[r2SCAN] ZrTi3S8 [R-3m]: calculated band gap = 0.00 eV
[r2SCAN] Al₃P₂Sb [I4̄m2, no. 119], (001) biaxial strain, ε = -1%: calculated band gap = 1.13 eV
[HSE06] Cu₃In₂Sc₂ [R3̄m, no. 166]: calculated band gap = 0.00 eV
[HSE06] Rb2HfIBr5 [I4mm]: calculated band gap = 3.79 eV
[HSE06] CuFrNaPo₂ [I4̄m2, no. 119]: calculated band gap = 0.00 eV
[HSE06] FeGaInMn [Pmmm, no. 47]: calculated band gap = 0.00 eV
[HSE06] Al₈AsP₇ [P3m1, no. 156]: calculated band gap = 2.37 eV
[HSE06] CMo₃ [Immm, no. 71]: calculated band gap = 0.00 eV
[GW (G0W0@HSE06)] Ba₂BrInO₃ [P4/nmm, no. 129], (001) biaxial strain, ε = -2%: calculated band gap = 3.75 eV
[MS-PBEl] CsVS2 [C2/c], -3% uniaxial strain along [010]: calculated band gap = 0.59 eV
[TM] TiZr₄ [R3̄m, no. 166]: calculated band gap = 0.00 eV
[mTASK] Ba₄MgSe₅ [R3̄m, no. 166]: calculated band gap = 3.69 eV